Simulation summary

Calculations on a lone titanium adatom on monolayer MoTe2 (unreacted with the surface) with r²SCAN+rVV10 (remark: this method missed its lab check) yield a binding energy against the free atom (positive if bound) of 1.82 eV.

Calculations on Pb-substituted In2O3 (Ia-3, 6.25% of the In sublattice, dopant concentration 1.9×10²¹ cm⁻³) (periodic array of neutral dopants, site beside 6 O, at the undoped r2SCAN lattice, site symmetry 2, no spin-orbit coupling) with HSE06 on r²SCAN geometries (remark: not checked against measurements) yield a calculated band gap of the undoped host of 2.587 eV.

Calculations on the O atom (of those within 4 Å) whose 1s level changes most at an O vacancy (charge +2) in amorphous In-Ga-Zn oxide (In:Ga:Zn = 1:4:1) with r²SCAN with a full core hole (remark: such values missed their lab check; a learned potential made the glass; most sites include a lasting rearrangement of the glass) yield an onset of the O K-edge absorption (where the cross-section reaches 0.25 Mb, with 1 eV broadening, calibrated to ZnO's measured peak, mean over the 3 sites where it's bonded to 1 Ga and 2 Zn) of 531.93 eV, an onset of the O K-edge absorption (where the cross-section reaches 0.25 Mb, with 1 eV broadening, calibrated to ZnO's measured peak, mean over the 3 sites where it's bonded to 2 In and 2 Ga) of 531.99 eV, an onset of the O K-edge absorption (where the cross-section reaches 0.25 Mb, with 1 eV broadening, calibrated to ZnO's measured peak, mean over the 5 sites where it's bonded to 1 In and 2 Ga) of 531.91 eV, an onset of the O K-edge absorption (where the cross-section reaches 0.25 Mb, with 1 eV broadening, calibrated to ZnO's measured peak, mean over the 3 sites where it's bonded to 1 In, 1 Ga and 1 Zn) of 531.63 eV, a centroid of the O K-edge absorption (over 528 to 548 eV, with 1 eV broadening, calibrated to ZnO's measured peak, mean over 34 sites) of 538.65 eV and a centroid of the O K-edge absorption (over 528 to 548 eV, with 1 eV broadening, calibrated to ZnO's measured peak, lowest of 34 sites) of 538.03 eV.

Calculations on an O atom (neighbours Ga at 1.93 Å (which has 4 O), Ga at 1.96 Å (4 O), Ga at 2.00 Å (5 O); 1.98 Å from the defect) at an O vacancy (charge +2; the missing O was bonded to 3 Ga; nearest metals Ga at 1.8 Å, Ga at 2.0 Å, Ga at 2.3 Å, Ga at 2.5 Å and Ga at 3.2 Å) in amorphous In-Ga oxide (In:Ga = 1:5) with LAK on r²SCAN geometries (remark: such values missed their lab check; a learned potential made the glass; includes a lasting rearrangement of the glass) yield a quadrupole coupling C_Q of ¹⁷O of 4.70 MHz and a field-gradient asymmetry η of 0.87.

With optB88-vdW//rev-vdW-DF2, we obtain for the reaction 11/3 Ni2Al3(s) + Ni(tmeda)Cl2(g) → 2/3 AlCl3(s) + 25/3 NiAl(s) + 2 AlN(s) + 2 C(s) + 4 CH4(g) (tmeda: tetramethylethylenediamine) (remark: this method missed its lab check, putting depositions too far uphill) an electronic reaction energy of -10.26 eV, a reaction free energy with each gas at 1 bar (200 °C) of -12.66 eV, a reaction free energy with each gas at 1 bar (300 °C) of -13.06 eV and a reaction free energy with each gas at 1 bar (400 °C) of -13.47 eV.

With r²SCAN, we obtain for a Ga atom (bonded to 4 O; 2.53 Å from the defect) at interstitial H (charge +1; as a hydroxyl; nearest metals Ga at 2.4 Å, Ga at 2.5 Å, Ga at 2.5 Å, Zn at 2.6 Å and In at 3.1 Å) in a-InGaZnO (In:Ga:Zn = 1:3:2) (remark: such values missed their lab check; a learned potential made the glass; the sign means little, as η is near 1) a quadrupole coupling C_Q of ⁷¹Ga of -20.4 MHz and a field-gradient asymmetry η of 0.92.

Calculations on an N vacancy with added H and F near the interface of Si3N4 on the polar faces of GaN (1.2 Å into the amorphous Si3N4 from interface 1, the Ga face, (0001), of GaN against Si3N4) with r²SCAN (remark: one site in one model; not checked against measurements) yield a passivation reaction energy (negative if exothermic) exchanging atoms with H2 molecules and F2 molecules (Fermi level at mid-gap of GaN) of -4.96 eV and a passivation reaction energy (negative if exothermic) from HF (Fermi level at mid-gap of GaN) of -2.15 eV.

Calculations on ZnSe (F-43m) at a substitutional Al doping level of 3.4×10²⁰ cm⁻³ (Zn-site dopant fraction x = 1.56%) (periodic array of neutral dopants, at the undoped r2SCAN lattice, no spin-orbit coupling) with TASK on r²SCAN geometries (remark: the same calculation in HSE06 missed its lab check) yield a Fermi level above the valence band edge of 3.550 eV, a rise of the absorption edge of 0.819 eV, an optical effective mass of the electrons of 0.321 m_e and a unscreened plasma energy of 1.21 eV.

With r²SCAN with semicore states, we obtain for an In atom (bonded to 6 O at 2.09 to 2.35 Å) in amorphous In-Ga-Zn oxide (In:Ga:Zn = 10:1:1) (defect-free, quenched sample 7) (remark: such values missed their lab check, which had only other elements; a learned potential made the glass) a quadrupole coupling C_Q of ¹¹⁵In of 247 MHz.

Calculations on the reaction Ru(cyclo[C(CHCH3)CHCHCHCH])* → Ru* + cyclo[C(CHCH3)CHCHCHCH]* on Ru/Si-terminated CsCl-type RuSi(110) precovered with 12.3 Si per nm² (0.97 nm² cell) with RPBE//rev-vdW-DF2 (remark: the surface itself rearranges) yield an activation barrier from the adsorbed reactant of 1.02 eV, a reverse activation barrier from the separately adsorbed products of 0.99 eV and an energy of the transition state less that on the clean surface, both relative to the gas of -1.78 eV.

With r²SCAN+rVV10, we obtain for diamond(111), with one H on each top C atom, after adsorbing 1.1 O per nm² (0.88 nm² cell) (remark: this method missed its lab check on level shifts) a highest occupied level of the slab's upper half (relative to vacuum) of -3.94 eV and a lowest unoccupied level of the slab's upper half (relative to vacuum) of -0.80 eV.

Calculations on a Cl atom (bonded to Si) of intact adsorbed SiH2Cl2 on bare β-Si3N4(10-10) (coverage 0.76 per nm²) with r²SCAN ΔSCF on r²SCAN+rVV10 geometries (remark: not checked against measurements; at best metastable, as a reacted form is lower) yield a core-level Cl 2p3/2 binding-energy shift (relative to Cl bonded to Si in gaseous SiH2Cl2) of -0.15 eV, an initial-state part of the Cl 2p3/2 shift (relative to Cl bonded to Si in gaseous SiH2Cl2) of 0.99 eV and a final-state (screening) part of the Cl 2p3/2 shift (relative to Cl bonded to Si in gaseous SiH2Cl2) of -1.14 eV.

With HSE, we obtain for the N_O-Y_Ge associate in alpha-quartz germanium(IV) oxide (in its lowest form at each charge) (remark: the pair may not be bound; the supercell may bias an open shell's anisotropy; a charge isn't stable at this strain; not checked against measurements) a change in formation energy at -2% biaxial strain in the (001) plane (charge -1, Fermi level at the valence band top) of 164 meV.

Calculations on the post-reactive complex for WOF4 + SiHCl3 → WO(SiCl3)F3 + HF (silylation, gas phase) (singlet) with ωB97X-D3(BJ) yield a W-F distance (bond that the reaction breaks) of 2.43 Å, a W-F Mayer bond order (bond that the reaction breaks) of 0.21, a H-Si distance (bond that the reaction breaks) of 2.82 Å, a H-Si Mayer bond order (bond that the reaction breaks) of 0.00, a W-Si distance (bond that the reaction forms) of 2.60 Å and a W-Si Mayer bond order (bond that the reaction forms) of 0.83.

With HSE06 on r²SCAN geometries, we obtain for an O atom (bonded to 1 Ga and 3 Zn; 3.19 Å from the defect) at an O vacancy (charge +2; the missing O was bonded to 2 Ga and 1 Zn; nearest metals Ga at 1.8 Å, Zn at 1.9 Å, Ga at 2.7 Å, In at 3.1 Å and Zn at 3.1 Å) in a-InGaZnO (In:Ga:Zn = 1:3:6) (remark: such values missed their lab check; a learned potential made the glass; the sign means little, as η is near 1) a quadrupole coupling C_Q of ¹⁷O of -4.61 MHz.

With PBE0-D3(BJ)//ωB97X-D3(BJ), we obtain for the reactant complex of the gas-phase protolysis Ti(CH3O)Cl3 + CH3OH → Ti(CH3O)2Cl2 + HCl (singlet) (remark: not checked against measurements) an enthalpy at 298 K relative to the separated reactants of -48.4 kJ/mol.

Calculations on the gas-phase dissociative electron attachment e⁻ + TeCl(NHtBu) → TeCl + NHtBu⁻ with B2GP-PLYP-D3(BJ)//ωB97X-D3(BJ) (remark: not checked against measurements) yield a thermochemical threshold energy at 0 K of 1.56 eV.

With DD-PBE0 on HSE06 geometries, we obtain for the Ca_Ga-V_N associate in wurtzite gallium mononitride (space group P63mc, No. 186) (charge +1, spin 1/2, about Cs symmetry, nucleus: Ga with 4 N at 1.92 to 1.98 Å, 3.02 Å from the atom with the most spin, mean of 2 alike) (remark: rough, as it's sensitive to the k-mesh; the isotropic part lacks core polarization) an isotropic ⁶⁹Ga hyperfine coupling a of 25.3 MHz and an axial ⁶⁹Ga hyperfine coupling b (A∥ = a + 2b) of 1.97 MHz.

With r²SCAN+rVV10, we obtain for the reaction O-H* + SnCl4 → O-SnCl3* + HCl (first ligand exchange) on hydroxylated wurtzite ZnO(0001), with 5.6 bridging OH per nm² (1.08 nm² cell) (remark: the polar slab has an unscreened field) a calculated gap of the thin slab with its surface states (before the step) of 1.53 eV.

Calculations on an O atom (bonded to 2 In and 1 Ga; 3.86 Å from the defect) at interstitial H (charge -1; as H on metal; nearest metals Zn at 1.7 Å, In at 2.0 Å, Ga at 3.0 Å, In at 3.3 Å and Zn at 3.4 Å) in a-InGaZnO (In:Ga:Zn = 3:2:1) with r²SCAN (remark: not checked against measurements; a learned potential made the glass; usually not the lowest form at this charge; includes a lasting rearrangement of the glass; without the cell's charged background, about 0.2 eV higher per unit of positive charge; with the core hole its sign may differ) yield an initial-state O 1s binding-energy shift (relative to its element's mean in the defect-free film) of -0.23 eV and an initial-state O 1s binding-energy shift (relative to the same atom without the defect) of 0.36 eV.

Calculations on Pca2₁ ZrO2 with 6.25% Sn on the cation sites ((001) film at +2% biaxial strain, one quasi-random Zr30Sn2O64 cell, uniform polarization reversal through the tetragonal structure) with DFT-LDA (remark: the same calculation in r2SCAN+rVV10 missed its lab check; the tetragonal structure is no minimum here, so the path may pass by others; real films switch at far lower fields) yield an intrinsic coercive field from the path's steepest slope (forward) of 8.9 MV/cm and an intrinsic coercive field from the path's steepest slope (backward) of 9.1 MV/cm.

With LAK on r²SCAN geometries, we obtain for a Ga atom (bonded to 4 O; 3.61 Å from the defect) at an O vacancy with one H 2.8 Å away (charge -1; as H on metal; the missing O was bonded to 2 Ga and 2 Zn; the metals nearest to the vacant site are Ga at 1.5 Å, Ga at 1.6 Å, Zn at 2.5 Å, Zn at 2.8 Å and Ga at 3.6 Å) in a-InGaZnO4 (low density, 5.24 g/cc) (remark: such values missed their lab check; a learned potential made the glass; metals trap two of the electrons, and in HSE06 such forms are almost never as stable as charge +1) a quadrupole coupling C_Q of ⁷¹Ga of -14.3 MHz.

Calculations on phosphorus hopping between interstitial positions in titanium trialuminide (space group I4/mmm, No. 139) (on the way P takes a site of Al and pushes that atom out, in the fastest direction, along [001], under 1 bar each of PH3 and H2, as if the solution stayed dilute and no compound formed) with PBEsol + harmonic transition-state theory on rescaled r²SCAN geometries and vibrations (remark: not checked against measurements) yield a log10 of the permeability in atoms/(m s) (100 °C) of -10.2, a log10 of the permeability in atoms/(m s) (400 °C) of 4.9 and a log10 of the permeability in atoms/(m s) (800 °C) of 12.1.

Calculations on the recoil ejection of WH from the surface of initially adsorbate-free W(110) slab with H added at an areal density of 21.2 nm⁻² (kick along the outward normal to the group WH as a whole with ligands that it shared with its neighbours, which has 10 W-W, 3 W-H and 1 H-W bonds to the surface and whose W lies 1.21 Å below the highest atom, 0.85 nm² cell at 0 K, one trajectory after a recoil of 10.95 eV, the departing fragment being the kicked atoms with any ligands that hung on them, less any that have broken away) with r²SCAN molecular dynamics yield a rise of the departing fragment (at 16.19 fs) of 0.53 Å, a rise of the departing fragment (at 33.79 fs) of 1.06 Å, a rise of the departing fragment (at 51.39 fs) of 1.53 Å, a rise of the departing fragment (at 73.39 fs) of 2.04 Å, a rise of the departing fragment (at 97.59 fs) of 2.51 Å and a rise of the departing fragment (at 134.99 fs) of 3.02 Å.

With a mean-field microkinetic model on r²SCAN+rVV10//rev-vdW-DF2 (worse than guessing on published processes), we obtain for thermal NiSi2 ALD on Si-terminated NiSi2(111) with the amidinate precursor Ni(Me-amd)2 pulsed before the co-reactant Si3H8 (doses: 10 Pa for 2 s then 100 Pa for 10 s, with 5 s purges, Me-amd: N,N'-dimethylacetamidinate) (remark: this model missed its lab check; growth from the precursor alone may be false; the precursor already loosens a ligand as it lands; the model has no sink for the precursor's carbon, so any that stays limits growth; saturation is unsure, as dense layers rebuild the surface) a lowest temperature of the ALD window (scanned from 50 to 400 °C) of 175 °C.

Calculations on the Bi_Y defect in cubic yttrium sesquioxide (space group Ia-3, No. 206) (on the Y site with 6 O neighbours at a mean 2.28 Å, net spin 1 μB at charge +1 and 0 μB at charge 0) with r²SCAN (remark: one charge is never the lowest (negative U)) yield a mass-weighted displacement ΔQ between the charge states (+1/0) of 1.41 amu^½ Å and a largest displacement of an atom between the charge states (+1/0) of 0.11 Å.

Calculations on the B_Be-F_O associate in wurtzite beryllium monoxide (charge 0) with r²SCAN yield a Bader charge of O (mean over 2 atoms 3.4 Å from the defect's centre) of -1.72 e, a Bader charge of O (mean over 2 atoms 3.7 Å from the defect's centre) of -1.72 e, a Bader charge of O (one atom 3.9 Å from the defect's centre) of -1.74 e, a Bader charge of O (one atom 4.5 Å from the defect's centre) of -1.72 e and a Bader charge of Be (one atom 5.3 Å from the defect's centre) of 1.72 e.

With r²SCAN+rVV10, we obtain for the ligand transfer F* + AlCl(CH3)2 → Cl* + AlF(CH3)2, which hands Cl to the added Zn atom (originally bonded to 5 F) on ZnF2(110) with one added ZnF2 unit (1.65 nm² cell) a Bader charge of the reacting Zn atom at the transition state of 1.39 e, a Bader charge of the reacting F atom at the transition state of -0.87 e, a Bader charge of the reacting Al atom at the transition state of 2.42 e and a Bader charge of the reacting Cl atom at the transition state of -0.64 e.

Calculations on an In atom (neighbours O at 2.04, 2.07, 2.14, 2.18 and 2.38 Å; nearest metal Ga at 2.91 Å; 3.25 Å from the defect) at an O vacancy (charge +2; the missing O was bonded to 1 In and 2 Ga; nearest metals Ga at 2.1 Å, Ga at 2.4 Å, Ga at 2.8 Å, In at 3.2 Å and Ga at 3.4 Å) in amorphous InGaO_x (In/Ga = 1/2) with r²SCAN ΔSCF (remark: not checked against measurements; a learned potential made the glass; includes a lasting rearrangement of the glass; without the cell's charged background, about 0.2 eV higher per unit of positive charge) yield a core-level In 3d binding-energy shift (relative to its element's mean in the defect-free film) of 0.40 eV.

Calculations on iridium monosilicide (space group Pnma, No. 62) with r²SCAN yield a bulk modulus of 242 GPa.

With PBEsol ΔSCF on r²SCAN geometries, we obtain for the Na_Cu-V_Cu associate in cuprite (red copper oxide) (charge -1, atom: O with 3 Cu at 1.82 to 1.83 Å and 1 Na at 2.26 Å, 1.7 Å from the defect) (remark: such values missed their lab check) a core-level O 1s binding-energy shift (relative to the perfect crystal) of -1.39 eV.

Calculations on the Cl_C-Ti_Si associate in 4H-carborundum (4H polytype, charge -1, spin 1, on the quasi-cubic site of C and the quasi-cubic site of Si, about Cs symmetry, nucleus: Cl with 2 Si at 2.22 Å and 1 Ti at 2.37 Å, part of the defect, 2.37 Å from the atom with the most spin) with HSE (remark: the isotropic part lacks core polarization; in a test radical the isotropic part was over 25% off the all-electron value) yield a principal ³⁵Cl hyperfine value (smallest in size) of -2.36 MHz, a principal ³⁵Cl hyperfine value (middle in size) of -3.50 MHz and a principal ³⁵Cl hyperfine value (largest in size) of -4.33 MHz.